First-principles data

crystal, symmetry, system, theory, remark, result
AuCuPdPt, "P4mm, #99", 197Au Mössbauer spectrum, DFT (r2SCAN), -, electric quadrupole splitting at the gold nucleus 0.41 mm/s; zz component of the Au electric-field-gradient tensor in its principal axis system 3.87 ×10²¹ V/m²; quadrupole asymmetry parameter for gold 0.00
Au4Ge3Sr, "P4/mmm, #123", -, DFT (r2SCAN), -, zz component of the Au electric-field-gradient tensor in its principal axis system 9.66 ×10²¹ V/m²; quadrupole asymmetry parameter for gold 0.41
Al7Au3La, "R-3c, #167", 197Au Mössbauer spectrum, DFT (r2SCAN), -, electric quadrupole splitting at the gold nucleus -0.79 mm/s; zz component of the Au electric-field-gradient tensor in its principal axis system -6.99 ×10²¹ V/m²; quadrupole asymmetry parameter for gold 0.66
In3Pd2PtZr3, "P-62m, #189", -, DFT (r2SCAN), -, zz component of the Pt electric-field-gradient tensor in its principal axis system 17.6 ×10²¹ V/m²; quadrupole asymmetry parameter for platinum 0.00
O7Si2V2, "P-1, #2", -, r²SCAN+SOC, -, MAE per unit volume 0.016 MJ/m³; magnetic anisotropy energy (MAE) 0.0061 meV per magnetic atom
Ac2MgCrO6, P21/c, -, r²SCAN+SOC, -, MAE per unit volume 0.0011 MJ/m³; magnetic anisotropy energy (MAE) 0.0008 meV per magnetic atom
FrCeAuSe3, Cmcm, -, r²SCAN+rVV10, -, zz component of the Au electric-field-gradient tensor in its principal axis system -9.23 ×10²¹ V/m²; quadrupole asymmetry parameter for gold 0.01; absolute value of the nuclear quadrupole coupling constant of gold 122 MHz; highest nuclear quadrupole resonance frequency of gold 61.0 MHz
Sb2Sr, "P21/m, #11", -, r²SCAN+SOC, "The undoped crystal's own electrons and holes change the coefficient by 10 μV/K or more up to 10¹⁹ per cm³ at 300 K, up to 10²⁰ at 600 K and up to 10²⁰ at 900 K, and the second set's often at heavier doping and lower temperature too. Those values, of which some even have their sign reversed, hang on the gap, and on giving electrons and holes the same relaxation time. r2SCAN usually makes a gap too narrow", intrinsic thermopower along the most conductive direction at 300 K 41 μV K⁻¹
Fe6SiV, "P4/mmm, #123", -, DFT (r2SCAN), -, elastic modulus c13 128 GPa
KCeI4, C2/m, -, hybrid DFT (HSE06), -, theoretical energy band gap of an isolated layer 3.67 eV
rhombohedral LaAlO3, R-3c, vacancy of O next to interstitial H, hybrid DFT (HSE06), -, total magnetisation (charge state +3) 0 μB
AuI3K4, "Cmmm, #65", -, r²SCAN+rVV10, -, zz component of the Au electric-field-gradient tensor in its principal axis system -0.73 ×10²¹ V/m²; quadrupole asymmetry parameter for gold 0.95; absolute value of the nuclear quadrupole coupling constant of gold 9.62 MHz; highest nuclear quadrupole resonance frequency of gold 5.48 MHz
Ca2MoO5, "C2, #5", -, DFT (r2SCAN), -, root-mean-square displacement of Ca along one axis at 0 K 0.048 Å; root-mean-square displacement of Mo along one axis at 0 K 0.035 Å; root-mean-square displacement of O along one axis at 0 K 0.061 Å
CrCuK2Se4, "Fddd, #70", -, r²SCAN+SOC, -, orbital moment of Se for c-axis magnetisation 0.009 μB; Se orbital moment for magnetization along the b axis 0.007 μB
AuHfLi, "P4/nmm, #129", -, DFT (r2SCAN), -, zz component of the Au electric-field-gradient tensor in its principal axis system -14.8 ×10²¹ V/m²
fergusonite LaNbO4, -, vacant lanthanum site (Va_{La}), r²SCAN with HSE06 band edges, -, (+2/+3) thermodynamic transition level above the valence band edge 0.80 eV; (+2/+3) thermodynamic transition level below the conduction band edge 4.56 eV
C6H4Br5Mo2S4, "R-3, #148", -, r²SCAN+rVV10, -, net spin moment 0.0 μ_B/atom
LuTe3, "Cmcm, #63", electrons, r²SCAN+SOC, "The undoped crystal's own electrons and holes change the coefficient by 10 μV/K or more up to 10²¹ per cm³ at 300 K, up to 10²¹ at 600 K and up to 10²¹ at 900 K, and the second set's often at heavier doping and lower temperature too. Those values hang on the overlap, and on giving electrons and holes the same relaxation time. r2SCAN can close a real gap", Seebeck coefficient at 300 K and a carrier concentration of 1e+20 cm⁻³ -3 μV K⁻¹
a-TiO2 deposited on 1L MoS2, -, -, r²SCAN with hybrid band edges, a learned potential made the glass; this method failed its lab check, conduction band discontinuity (TiO2 minus MoS2) 0.532 eV
Ca6F3N2O, "C2/m, #12", -, r²SCAN shifted to the HSE06 gap, -, "n(0) 2.14; ε_inf 4.60; n at 589 nm 1.97; Δn(λ → ∞) 0.197; refractive-index anisotropy at 589 nm 0.632; E_onset (direct absorption, α = 1/μm) 1.56 eV"
F6FeRh, "R-3, #148", -, r²SCAN+SOC, -, orbital moment of Fe for c-axis magnetisation 0.022 μB; m_orb(Fe) for M ∥ a 0.022 μB
Au2LaSiZn, "I-4m2, #119", 197Au Mössbauer spectrum, DFT (r2SCAN), -, electric quadrupole splitting at the gold nucleus 1.44 mm/s; zz component of the Au electric-field-gradient tensor in its principal axis system 12.5 ×10²¹ V/m²; quadrupole asymmetry parameter for gold 0.73
Lu contact on InGaAs2(001), -, -, r²SCAN with HSE06 band edges, this method failed a lab check: a barrier's change between two contacts on one III–V crystal; this method failed a lab check: a barrier's change between two nitrides or other such compounds on Si or Ge, Ec − EF at the interface -0.47 eV; EF − Ev at the interface 0.99 eV
Cr2PdPt9, "P4/mmm, #123", -, r²SCAN+SOC, -, orbital moment of Pd for c-axis magnetisation 0.002 μB; m_orb(Pd) for M ∥ a -0.004 μB